DFT-PBEsol gives wurtzite-type AlN with calcium substituted on 33.3% and vanadium on 16.7% of the cation sites (stress-free, Al24Ca16V8N48 SQS supercell, one configuration, monodomain) (remark: not checked against measurements) a piezoelectric constant e33 of 0.84 C/m², a piezoelectric constant e31 of -0.70 C/m², a piezoelectric constant e15 of -0.43 C/m² and a clamped-film piezoelectric coefficient e31,f of -1.10 C/m².
DFT (LDA) predicts that Pca2₁ Hf0.5Zr0.5O2 with 6.25% Ti on the cation sites ((111) film, +3% biaxial strain, Hf15Zr15Ti2O64 SQS cell, single domain, axis 1 = long axis, axis 3 ∥ P (fluorite reference)) (remark: not checked against measurements; linear only in small strains; functionals disagree widely) has a piezoelectric constant e33 of -2.36 C/m².